1. BN, PKA on the B sublattice, hexagonal BN structure, bonded to 3 N, 192-atom cell at 0 K, at r2SCAN+rVV10's lattice, kicked about 3° off [-1010], 3° from pointing at a bonded neighbour, on a line that passes 0.1 Å from the N atom 1.4 Å ahead: r²SCAN molecular dynamics (remark: not checked against measurements) minimum recoil energy to leave any persistent lattice defect 37.4 eV, displacement threshold energy E_d for creating a Frenkel pair of any atom 37.4 eV
2. HfO2, recoiling O atom, monoclinic baddeleyite structure, axes a < b < c, β = 99°, bonded to 3 Hf, 192-atom cell at 0 K, kicked about 3° off [-100], 59° from pointing at a bonded neighbour, on a line that passes 1.0 Å from the Hf atom 3.4 Å ahead: r²SCAN molecular dynamics (remark: this method missed its lab check in oxides; the pseudopotentials are a few % off in the closest collision) minimum recoil energy to leave any persistent lattice defect 41.0 eV, displacement threshold energy E_d for creating a Frenkel pair of any atom 41.0 eV